{"compound": "CuBe₂GaTe₄", "space_group": "I-42m", "method": "r2SCANh", "net magnetic moment μ [μB per atom]": 0.0}
{"compound": "Sc₃RhSi₃", "space_group": "Pnma", "method": "r2SCAN", "density ρ [g cm⁻³]": 4.47, "ΔE vs. competing phases [meV/atom]": -13, "atomisation energy per atom [eV atom⁻¹]": 5.52, "DOS(EF) [per eV per atom]": 0.44}
{"compound": "AgZnGaTe₃(110) surface", "space_group": "I-42d", "method": "r2SCAN+rVV10", "ionization potential (IP) [eV]": 5.4}
{"compound": "SrSiO3", "space_group": "P-1", "method": "Boltzmann equation in r2SCAN", "fraction of the phonon thermal conductivity carried by interband tunneling at 300 K (r2SCAN BTE) [%]": 12.87, "lattice thermal conductivity anisotropy ratio κ_max/κ_min at 300 K (BTE, r2SCAN)": 1.71, "smallest principal value of the lattice thermal conductivity tensor at 300 K calculated with the r²SCAN functional [W/(m·K)]": 1.84, "average phonon linewidth-to-frequency ratio at 300 K from the Boltzmann transport equation with r2SCAN [%]": 2.16, "mean κ_lat at T = 300 K obtained by solving the phonon Boltzmann equation with r2SCAN force constants [W/(m·K)]": 2.43}
{"compound": "ScTaC", "space_group": "P-3m1", "method": "r2SCAN", "density ρ [g cm⁻³]": 8.54, "ΔE vs. competing phases [meV/atom]": 5, "DOS(EF) [per eV per atom]": 0.36}
{"compound": "LaFe₂Al₁₀", "space_group": "Cmcm", "method": "r2SCAN", "maximum local magnetic moment [μ_B]": 1.30, "magnetization [T]": 0.00, "abs((N_↑ − N_↓)/(N_↑ + N_↓)) at EF [%]": 0.00, "energy by which FM order is favored over the best competing order [meV per magnetic atom]": -15}
{"compound": "CaMo₂O₄", "space_group": "Fd-3m", "method": "r2SCAN+U", "mean free path at which the normalized cumulative κph reaches 0.5 at 300 K in r²SCAN+U BTE calculations [nm]": 61.2, "Γ_4ph/Γ_total of heat-carrying phonons at 300 K (r2SCAN+U, BTE) [%]": 12.7}
{"compound": "Ti2MnBe", "space_group": "Fm-3m", "method": "r2SCAN", "cell volume per atom [Å3/atom]": 13}
{"compound": "K₂CdGeTe₄", "space_group": "I-42m", "method": "r2SCAN+rVV10", "net magnetic moment μ [μB per atom]": 0.0}
{"compound": "ZrTiAs2", "space_group": "P63mc", "system": "(10-10) surface", "method": "r2SCAN", "surface energy per unit area [J/m²]": 1.2}
{"compound": "Sr₄FeO₆", "space_group": "R-3c", "method": "r2SCAN", "cell volume per atom [Å3/atom]": 15}
{"compound": "NbI2Cl2", "space_group": "Immm", "system": "temperature: 900, bands: hse06, carriers: holes, doping: 19", "method": "strained cells' levels (r2SCAN, without spin-orbit coupling)", "hole deformation potential [eV]": 1.1}